Computed values

*RuCl4 → *RuCl3 + *Cl on C2H5*-precovered Ru(0001), 4.9 C2H5* nm⁻², slab area 1.02 × 10⁻¹⁴ cm² per cell
functional: rev-vdW-DF2
remark: this method missed its lab check on clean surfaces' barriers; the layer rearranges into a higher form than its reference, and a lower one may exist; the layer has a lower arrangement that the search missed; the barrier may be too high, as the path starts above the reactants' lowest state; the search may have missed a lower arrangement of the layer
activation barrier from the adsorbed reactant: 0.93 eV

surface reaction CH3OH* → CH2OH* + H* over Rh(111) in the presence of 1.9 adsorbed acac groups per nm², 1.57 nm² cell, acac: acetylacetonate
functional: r2SCAN+rVV10//rev-vdW-DF2
remark: the same calculation in rev-vdW-DF2 missed its lab check on clean surfaces' barriers; the barrier may be too high, as the path starts above the reactants' lowest state; the slab's lower magnetic state isn't used
activation barrier from the adsorbed reactant: 0.84 eV
reverse activation barrier from the separately adsorbed products: 0.72 eV

*CH3OH → *CH2OH + *H on N(CH3)2*-precovered Mo(321), 3.6 N(CH3)2* nm⁻², slab area 1.11 × 10⁻¹⁴ cm² per cell
functional: rev-vdW-DF2
remark: this method missed its lab check on clean surfaces' barriers
activation barrier from the adsorbed reactant: 0.82 eV
reverse activation barrier from the separately adsorbed products: 1.04 eV
energy of the transition state relative to the gas-phase reactant: 0.45 eV
energy of the transition state less that on the clean surface, both relative to the gas: 0.83 eV